optB86b-vdW run on a parallel bilayer of MoS2 midway between AbA BcB and AbA CaC stacking, under a vertical pressure of 2 GPa, sites lettered from the bottom, anions in capitals (remark: not checked against measurements; sensitive to the choice of valence shells) finished: energy (enthalpy) difference with respect to the AbA BcB configuration = 27.33 meV per unit cell, interlayer separation measured between the facing planes of atoms = 2.944 Å
ωB97M-V//ωB97X-D3(BJ) run on gas-phase dissociative ionization e⁻ + Al(tBu)3 → Al(tBu)2 + tBu⁺ + 2 e⁻ (remark: not checked against measurements) finished: minimum energy thermochemically required for the reaction at 0 K = 9.53 eV
HSE06 on r2SCAN geometries run on reduced-density amorphous InGaZnO4 (ρ = 5.24 g cm⁻³), O atom (bonded to 3 In; 3.95 Å from the defect) at interstitial H (charge -1; as a hydroxyl; nearest metals Zn at 2.4 Å, Zn at 2.4 Å, Ga at 2.6 Å, In at 2.9 Å and In at 3.5 Å) (remark: such values missed their lab check; a learned potential made the glass; it may ionize in a larger cell; metals trap two of the electrons, and in HSE06 such forms are almost never as stable as charge +1) finished: C_Q (e²qQ/h) of ¹⁷O = 4.85 MHz
r2SCAN-D4/SMD//B3LYP-D4 with no outer waters run on the aqueous conversion of [TiO(C6H4O2)(OH)2]²⁻ (distorted square pyramidal, singlet, ligand bound by 2 phenolic O) to [Ti(C6H4O2)(OH)4]²⁻ (octahedral, singlet, ligand bound by 2 phenolic O), balanced by liquid water; ligand, in any protonation state: catecholate (remark: not checked against measurements) finished: standard free energy change ΔG° at 25 °C = 6.1 kJ/mol
HSE06 on r2SCAN geometries run on gallium zinc oxide (amorphous, 1 Ga per 1 Zn), Ga atom (neighbours O at 1.85, 1.85, 1.86 and 1.88 Å; nearest metal Zn at 3.01 Å; 3.12 Å from the defect) at interstitial H (charge 0; as H on metal; nearest metals Zn at 1.7 Å, Zn at 1.9 Å, Ga at 3.1 Å, Zn at 3.4 Å and Ga at 3.6 Å) (remark: a learned potential made the glass; the structure isn't a minimum in HSE06; this method's Ga and In couplings were 30 to 70% too small in two measured radicals; the isotropic part lacks core polarization; this form is never the stable one in HSE06) finished: isotropic hyperfine parameter for ⁶⁹Ga = -46.0 MHz, smallest-magnitude principal value of the ⁶⁹Ga hyperfine tensor = -44.6 MHz, ⁶⁹Ga hyperfine tensor eigenvalue of second-largest magnitude = -46.6 MHz, ⁶⁹Ga hyperfine tensor eigenvalue of greatest magnitude = -46.8 MHz
r2SCAN+rVV10 run on clean Cu(111), reaction RuCp2 → C10H9Ru* + H* (by C-H scission; RuCp2 = bis(cyclopentadienyl)ruthenium) at a full inhibitor layer of aniline (bound by aniline → C6H6N* + ½ H2; 5.4 per nm²), less one molecule per cell,, 1.48 nm² periodic slab model finished: net Bader charge of the reacting Cu atom at the TS = 0.22 e, net Bader charge of the reacting C atom at the TS = -0.29 e, net Bader charge of the reacting H atom at the TS = -0.15 e
r2SCAN+rVV10 run on a-SiO2 (4.1 OH/nm²), loss peak (mostly the symmetric C-H stretch of CH3 bonded to N) in the infrared difference spectrum (after less before, reacting groups only, field normal to the surface, 20 cm-1 line width) of the step O-H* + O-SiMe2(NMe2)* → (O)2SiMe2* + HNMe2 (earlier: SiMe2(NMe2)2 binds at O-H and loses NMe2 as HNMe2), slab model with a cell area of 1.5 nm² (remark: not checked against measurements; one small patch, and a learned potential made the glass; the product may have lower forms) finished: equivalent single-line IR intensity of the bleach (peak-height basis, per cell) = 83 km/mol
optB88-vdW//rev-vdW-DF2 run on surface decomposition of SiClCH3* to SiCH3* + Cl* on the Si termination of Mo3Si(110) (remark: the same calculation in rev-vdW-DF2 missed its lab check) finished: energy barrier for the surface reaction from the adsorbed initial state = 0.31 eV
PBEsol ΔSCF on r2SCAN+rVV10 geometries run on bare TiN (100) substrate, C atom (bonded to 3 H and C; one of 3 alike) of intact adsorbed GaEt3, surface coverage 0.86 nm⁻² (remark: its lab check passed, but had no case like this; the hole is probably overscreened in this small cell) finished: carbon 1s electron binding energy below the Fermi level after calibration against a single experimental peak = 285.60 eV
scalar-relativistic Hartree-Fock run on system of two uncharged Be atoms in free space, lowest-energy electronic solution found, head-on encounter, energy as E_CM (remark: not checked against measurements) finished: closest-approach distance at 1 eV = 1.689 Å, closest-approach distance at 3 eV = 1.458 Å, closest-approach distance at 10 eV = 1.068 Å, closest-approach distance at 30 eV = 0.696 Å, closest-approach distance at 100 eV = 0.4311 Å, closest-approach distance at 300 eV = 0.2635 Å
scalar-relativistic r2SCAN run on system of two uncharged P atoms in free space, spin-polarized (unrestricted), lowest state found finished: S² expectation value at an internuclear distance of 1.5 Å = 0.00, S² expectation value at an internuclear distance of 1.6 Å = 0.00, S² expectation value at an internuclear distance of 1.8 Å = 0.00
RPBE//rev-vdW-DF2 run on the reaction SiHCl* → SiCl* + H* on Si-terminated tetragonal WSi2(112) (remark: not checked against measurements) finished: reaction energy for separately adsorbed reactants and products = -0.23 eV